First-principles data

crystal & symmetry & functional & result \\
\hline
K2NpBr6 & P-31m & r2SCAN+rVV10 & electron mass (in the ab plane) 21 m_e; electron mass (along c) 20 m_e \\
tetragonal Cu₆PdRh & P4/mmm & r2SCAN & calculated band gap 0.00 eV \\
orthorhombic AmIBr & Pnma & r2SCAN+rVV10 & formation energy -1.89 eV per atom \\
CsRb2KV2O7 & C2/m & HSE06 & calculated band gap 5.06 eV \\
hexagonal GaTi₄C₂Se & P-6m2 & r2SCAN & permittivity at 633 nm (ε1) 3.3; permittivity at 633 nm (ε2) 18 \\
triclinic Al₂HgTeSe₃ & P1 & r2SCAN+rVV10 shifted to the HSE06 gap & refractive index at 589 nm (at 63° from b) 2.82; refractive index at 589 nm (at 20° from c) 2.88; refractive index at 589 nm (at 43° from a) 3.00 \\
tetragonal GaZnNb₄ & P4/mcc & r2SCAN & interband ε2 (3 eV) 16; interband ε2 (5 eV) 9.8 \\
hexagonal Os₂ZnBa₃O₉ & P6₃/mmc & r2SCAN & mean Bader basin volume (Ba) 21.7 Å³; mean Bader basin volume (Zn) 8.6 Å³; mean Bader basin volume (Os) 10.4 Å³; mean Bader basin volume (O) 12.3 Å³ \\
hexagonal Ga₂NiTa₆ & P-62m & r2SCAN & formation energy -0.26 eV per atom \\
monoclinic Ca₂NiMnCm₂O₈ & Cm & r2SCAN+U & net moment 0.00 μB per formula unit \\
tetragonal ZrRbFr₂OF₅ & I4mm & r2SCAN & energy above hull 0.0 meV/atom; density 5.58 g/cm³; formation energy with spin-orbit coupling -3.336 eV/atom \\
triclinic RhCu₂Ba₂F₁₂ & P-1 & r2SCAN+U & volume 13.6 Å³ per atom \\
Cd(IO3)2 & P212121 & r2SCAN+rVV10 & mean Bader basin volume (Cd) 14.6 Å³; mean Bader basin volume (I) 16.2 Å³; mean Bader basin volume (O) 15.4 Å³ \\
TiFe4Si3 & P4/mmm & r2SCAN + SOC & valence spin splitting 0.00 meV; valence spin splitting coefficient α 0.00 eV Å; conduction spin splitting 0.00 meV; conduction spin splitting coefficient α 0.00 eV Å \\
orthorhombic Cu₂GeS₃ & Cmc2₁ & r2SCAN & distance to the next valence band 0.00 eV \\
orthorhombic CuCaCs₂Br₅ & Cmc2₁ & r2SCAN+rVV10 & field gradient Vzz (Ca) -1.34 ×10²¹ V/m²; field gradient's asymmetry (Ca) 0.81; quadrupole coupling size (Ca) 1.32 MHz; highest NQR line (Ca) 0.263 MHz; field gradient Vzz (Cu) 3.13 ×10²¹ V/m²; field gradient's asymmetry (Cu) 0.61 \\